Calculated properties

* rhombohedral B2BaHfO6 in R-3, No. 148, point defect Bi_Hf, 1 of 4 replaced: DFT (r2SCAN) calculated widest gap in the density of states around E_F 4.208 eV, calculated energy of the lowest unoccupied state relative to the highest occupied state 0.401 eV
* rhombohedral Al4As2GaSb3 in R3m, No. 160: EV93 calculated widest gap in the density of states around E_F 0.632 eV, calculated energy of the lowest unoccupied state relative to the highest occupied state 0.632 eV
* rhombohedral B2MnO6Sr in R-3, No. 148, neutral point defect Mn_Sr, cell size N_atoms = 40: hybrid DFT (HSE06) calculated widest gap in the density of states around E_F 3.217 eV, calculated energy of the lowest unoccupied state relative to the highest occupied state 3.217 eV, net μ_spin per cell 17 μB, maximum local spin moment 4.662 μB
* La4Cu4O4SSe3 in P4mm: GW (G0W0 from r2SCAN) calculated widest gap in the density of states around E_F 2.466 eV, calculated energy of the lowest unoccupied state relative to the highest occupied state 2.466 eV
* orthorhombic CClLa2N3 in Cmmm, No. 65, neutral point defect Va_Cl, cell size N_atoms = 28: r2SCAN+rVV10 calculated widest gap in the density of states around E_F 1.182 eV, calculated energy of the lowest unoccupied state relative to the highest occupied state 0.248 eV
* monoclinic GaIn3S4 in Pm, No. 6, point defect Te_S (site 4 of 4), 1 of 16 replaced: hybrid DFT (HSE06) calculated widest gap in the density of states around E_F 2.491 eV, calculated energy of the lowest unoccupied state relative to the highest occupied state 2.491 eV
* Ca2Sb2O7 in Fd-3m, neutral Sb vacancy, 44-atom cell: DFT (PBEsol) calculated widest gap in the density of states around E_F 1.446 eV, calculated energy of the lowest unoccupied state relative to the highest occupied state 0.000 eV [measured: undoped Ca2Sb2O7 (Imma): band gap 4.02 eV]
* monoclinic Al5As5GaSb in Pm, No. 6: BEEF-vdW calculated widest gap in the density of states around E_F 0.888 eV, calculated energy of the lowest unoccupied state relative to the highest occupied state 0.888 eV